Calculations on subsurface interstitial N under the Al-terminated Al3Ta(110) surface (the most weakly bound atom of an adsorbed layer of 4.3 N atoms/nm² (3 per cell), with the others left on the surface, most stable site 2.15 to 5 Å deep) with BEEF-vdW on rescaled rev-vdW-DF2 geometries (remark: the same calculation in rev-vdW-DF2 missed its lab check on pure metals) yield an energy relative to adsorbed N of 1.17 eV.